{"compound": "Bi3(TeO6)(BO3)", "space_group": "P63, no. 173", "method": "r²SCAN", "calculated VBM–CBM gap [eV]": 3.34}